{"formula": "BiPd2", "sg": "Cmcm, #63", "xc": "DFT-r2SCAN", "Pd 4d projected DOS at the Fermi level (states/eV per Pd atom)": 0.34, "Bi 6s projected DOS at the Fermi level (states/eV per Bi atom)": 0.098, "Bi 6p projected DOS at the Fermi level (states/eV per Bi atom)": 0.52}
{"formula": "Sn2AgLa", "sg": "Cmcm, #63", "xc": "DFT-r2SCAN", "La 5d projected DOS at the Fermi level (states/eV per La atom)": 0.56, "La 4f projected DOS at the Fermi level (states/eV per La atom)": 0.17, "Ag 4d projected DOS at the Fermi level (states/eV per Ag atom)": 0.049, "Sn 5s projected DOS at the Fermi level (states/eV per Sn atom)": 0.079, "Sn 5p projected DOS at the Fermi level (states/eV per Sn atom)": 0.27}
{"formula": "Zr6O2N", "sg": "Pnnm", "xc": "DFT-r2SCAN", "Zr 4d projected DOS at the Fermi level (states/eV per Zr atom)": 0.62, "O 2p projected DOS at the Fermi level (states/eV per O atom)": 0.056, "N 2p projected DOS at the Fermi level (states/eV per N atom)": 0.081}
{"formula": "AgPd2Ca8", "sg": "Cm, #8", "xc": "DFT-r2SCAN", "Ca 3d projected DOS at the Fermi level (states/eV per Ca atom)": 0.54, "Pd 4d projected DOS at the Fermi level (states/eV per Pd atom)": 0.077, "Ag 4d projected DOS at the Fermi level (states/eV per Ag atom)": 0.025}
{"formula": "Al2Pt9Ti", "sg": "P4/mmm, #123", "xc": "DFT-r2SCAN", "Ti 3d projected DOS at the Fermi level (states/eV per Ti atom)": 0.16, "Pt 5d projected DOS at the Fermi level (states/eV per Pt atom)": 0.65, "Al 3p projected DOS at the Fermi level (states/eV per Al atom)": 0.069}
{"formula": "Co8Nb3Mg", "sg": "P3m1, #156", "xc": "DFT-r2SCAN", "Nb 4d projected DOS at the Fermi level (states/eV per Nb atom)": 0.88, "Co 3d projected DOS at the Fermi level (states/eV per Co atom)": 1.03}
{"formula": "Os2La", "sg": "P6_3/mmc, #194", "xc": "DFT-r2SCAN", "La 5d projected DOS at the Fermi level (states/eV per La atom)": 0.31, "La 4f projected DOS at the Fermi level (states/eV per La atom)": 0.098, "Os 5d projected DOS at the Fermi level (states/eV per Os atom)": 1.11}
{"formula": "Ga2PdCa8", "sg": "C2/m, #12", "xc": "DFT-r2SCAN", "Ca 3d projected DOS at the Fermi level (states/eV per Ca atom)": 0.56, "Pd 4d projected DOS at the Fermi level (states/eV per Pd atom)": 0.066, "Ga 4s projected DOS at the Fermi level (states/eV per Ga atom)": 0.020, "Ga 4p projected DOS at the Fermi level (states/eV per Ga atom)": 0.74}
{"formula": "Ga5CoSm", "sg": "P4/mmm, #123", "xc": "DFT-r2SCAN", "Sm 5d projected DOS at the Fermi level (states/eV per Sm atom)": 0.30, "Co 3d projected DOS at the Fermi level (states/eV per Co atom)": 0.51, "Ga 4s projected DOS at the Fermi level (states/eV per Ga atom)": 0.031, "Ga 4p projected DOS at the Fermi level (states/eV per Ga atom)": 0.16}
{"formula": "La6Sb2Te3Se", "sg": "C2/m, #12", "xc": "r2SCAN+rVV10", "La 5d projected DOS at the Fermi level (states/eV per La atom)": 0.66, "La 4f projected DOS at the Fermi level (states/eV per La atom)": 0.14, "Sb 5s projected DOS at the Fermi level (states/eV per Sb atom)": 0.003, "Sb 5p projected DOS at the Fermi level (states/eV per Sb atom)": 0.070, "Te 5s projected DOS at the Fermi level (states/eV per Te atom)": 0.003, "Te 5p projected DOS at the Fermi level (states/eV per Te atom)": 0.063}
{"formula": "Co5TaTi4", "sg": "P4/mmm, #123", "xc": "DFT-r2SCAN", "Ti 3d projected DOS at the Fermi level (states/eV per Ti atom)": 0.80, "Ta 5d projected DOS at the Fermi level (states/eV per Ta atom)": 0.88, "Co 3d projected DOS at the Fermi level (states/eV per Co atom)": 0.22}
{"formula": "GaMg2La3", "sg": "Cmmm, #65", "xc": "DFT-r2SCAN", "La 5d projected DOS at the Fermi level (states/eV per La atom)": 1.39, "La 4f projected DOS at the Fermi level (states/eV per La atom)": 0.13, "Ga 4s projected DOS at the Fermi level (states/eV per Ga atom)": 0.022, "Ga 4p projected DOS at the Fermi level (states/eV per Ga atom)": 0.54}